Simulation summary

With DFT-PBEsol, we obtain for VPt2Al4 (space group R-3m) (+2% uniaxial strain along [1-100]) (remark: not the ground state) a magnetic moment of 0.00 μB/atom.
With HSE12, we obtain for Co8 Ta1 W3 (space group P-4m2, No. 115) a magnetic moment of 1.61 μB/atom.
With DFT-r2SCAN, we obtain for Co1 Mo1 Ta1 (space group I4mm, No. 107) a magnetic moment of 0.74 μB/atom.
Calculations on VSn3Se8 (space group P-3m1) (-1.5% biaxial strain in the (0001) plane) with rev-vdW-DF2 yield a magnetic moment of 0.09 μB/atom.
With DFT-HSE06, we obtain for Mn1 Pb4 Se2 Te3 (space group I4mm, No. 107) (biaxial ε∥ = +2.4%, (001) plane) (remark: not the ground state) a magnetic moment of 0.50 μB/atom.
With r²SCAN+rVV10, we obtain for B2 TiAu (at p = 7.5 GPa) (remark: doubtful) a magnetic moment of 0.55 μB/atom.
Calculations on Cr1 Cs2 F6 K1 (space group Fm-3m, No. 225) with LDA (VWN) yield a magnetic moment of 0.30 μB/atom.
Calculations on F6 Fe1 Rb1 (space group R-3m, No. 166) (magnetic ordering: UUD) with WC yield a magnetic moment of 0.12 μB/atom.
With DFT (LDA), we obtain for Co2 Cu2 Ru3 (space group C2/m, No. 12) a magnetic moment of 0.31 μB/atom.
With DFT-PBEsol, we obtain for Fe4 Re1 V1 (space group F-43m, No. 216) (biaxial ε∥ = +1%, (001) plane) a magnetic moment of 0.60 μB/atom.
Calculations on Co3 Ir3 Mo2 (space group Pm, No. 6) with MS2 yield a magnetic moment of 0.44 μB/atom.
Calculations on Fe1 Si2 (space group P6/mmm, No. 191) with HISS yield a magnetic moment of 1.06 μB/atom.
Calculations on Cd1 Co2 Nd1 (space group Pmma, No. 51) with PBEsol+SOC (remark: 4f moments left out) yield a magnetic moment of 0.58 μB/atom.
With DFT (LDA), we obtain for Co2NiCu (space group P4mm) a magnetic moment of 0.86 μB/atom.
With DFT-PBEsol, we obtain for Co1 Fe1 Pt2 (space group Pmmm, No. 47) a magnetic moment of 1.37 μB/atom.
Calculations on Er1 K1 O2 (space group R-3m, No. 166) with DFT-HSE06 yield a magnetic moment of 0.75 μB/atom.
With PBEsol+SOC, we obtain for Co1 Pt1 (space group P4/nmm, No. 129) a magnetic moment of 1.01 μB/atom. Measurements on Co1 Pt1 (L1_0, P4/mmm) find a saturation moment per atom of 0.95 μB (sample only partially ordered, neutron diffraction).
Calculations on Bi1 Cu2 Nd1 O2 Se2 (space group P4mm, No. 99) with DFT-PBEsol yield a magnetic moment of 0.38 μB/atom.
With DFT-PBEsol, we obtain for MnGeO₃ ilmenite (biaxial ε∥ = -1.5%, (0001) plane) a magnetic moment of 0.00 μB/atom.
Calculations on MnCo2Ni9 (space group P4/mmm) (at 4 GPa) with LDA+SOC yield a magnetic moment of 1.00 μB/atom.
With DFT-PBEsol, we obtain for Fe1 Mg1 O6 Sn2 (space group R3, No. 146) a magnetic moment of 0.41 μB/atom.
With TM, we obtain for Al2 U1 (space group Fd-3m, No. 227) (+2% strain applied along the [001] axis) a magnetic moment of 0.87 μB/atom.
With DFT-HSE06, we obtain for PbCaFeN2 (space group C2/m) a magnetic moment of 0.60 μB/atom.
Calculations on Ag2 Co1 In2 Pd1 (space group P3m1, No. 156) with DFT-PBEsol yield a magnetic moment of 0.18 μB/atom.